Calculated properties

According to r2SCAN+rVV10, MgCdTe2(11-20) surface (R3m) (top layer MgCdTe2, then MgCdTe2, from the bulk band edges) has an electron affinity of 3.9 eV. According to r²SCAN, Ba3SrNb2O9(0001) surface (P-3m1) (top layer a half-occupied layer of Sr, then BaO3, from the bulk band edges) has an electron affinity of -0.7 eV.